Computed values

compound	symmetry	theory	remark	net magnetic moment μ [μB/atom]
LiBe2AlGe4S8Cl8	Cc	DFT (r2SCAN)	-	0.00
F18 P6 W1	R3̄	r2SCAN+rVV10	-	0.00
Pr1 Si2 W4	Cmmm	DFT (r2SCAN)	4f moments left out	0.00
Li5 Si4 Sr3	P6̄	r2SCAN+rVV10	the magnetic order is undecided	0.01
Cu1 O8 Ta3	Ibam	r2SCANh	-	0.00
GeNbCl8	Cmmm	r2SCAN+rVV10	-	0.00
Ba1 Cs1 O4 V1	P2₁2₁2₁	DFT (r2SCAN)	-	0.00
ordered BeTe₀.₆Se₀.₄	I4̄m2	DFT (r2SCAN)	-	0.00
Tb2MgNi6Al9	P6/mmm	DFT (r2SCAN)	4f moments left out	0.00
Li2CuAgH4	I-42m	hybrid DFT (HSE06)	-	0.00
B1 Ir1 O3	R3̄c	hybrid DFT (HSE06)	-	0.00
Hf3InN	Cmcm	DFT (r2SCAN)	-	0.00
C1 Nb2 S2	R3̄m	DFT (r2SCAN)	-	0.00
Al2 In1 Sb3	Cc	r2SCAN+rVV10	-	0.00
TiVC2	P-3m1	DFT (r2SCAN)	-	0.00
Pt1 S2	Cmmm	r2SCAN+rVV10	-	0.00